First-principles data

Crystal, Symmetry, experiment, Functional, Elastic shear modulus [GPa], Young's modulus E [GPa], Lateral contraction ratio ν, ρ_calc [g cm⁻³], Bulk modulus [GPa], Elastic anisotropy (universal index)
Te, R-3, "Te (A8, P3121): shear modulus 16.7 GPa; Te (P3121): Young's modulus 41.2 GPa (291 K), bulk modulus 23 GPa (298 K, isothermal); Te (hexagonal, P3121): Poisson's ratio 0.33; Te (hexagonal-rhombohedral, metallic, P3121): density 6.24 g/cm³", r²SCAN+rVV10, 14.6, 35.6, 0.22, 6.12, 18.9, 2.3
BaNi2S4, P21/m, -, DFT-r2SCAN, 26.8, 69.3, 0.29, 4.46, 52.8, 1.1
CsCl-type TaW, -, -, DFT-r2SCAN, 71.9, 197, 0.37, 18, 258, 0.09
Ba2YScS5, Cmc21, -, r²SCAN+rVV10, 28.9, 73.4, 0.27, 4.04, 51.7, 0.43
rhombohedral Ag2 Ca3 Zn7, R-3m, -, DFT-r2SCAN, 29.5, 76.8, 0.30, 5.80, 63.6, 0.25
orthorhombic As4 Ba1 Sr2, Fdd2, -, r²SCAN+rVV10, 23.6, 59.2, 0.25, 4.87, 39.6, 0.11
rhombohedral Cd2 O6 Sb1 Sc1, R3, -, DFT-r2SCAN, 80.1, 207, 0.29, 6.64, 163, 0.21
monoclinic Pt1 Se1 Te2 Y4, P2/m, -, r²SCAN+rVV10, 36.0, 91.5, 0.27, 6.83, 66.5, 0.89